Simulation summary

Al8P3As2Sb3 in Cm, no. 8; DFT-r2SCAN; unit cell dimension a 26.86 Å; cell length b 4.090 Å; c lattice constant 7.090 Å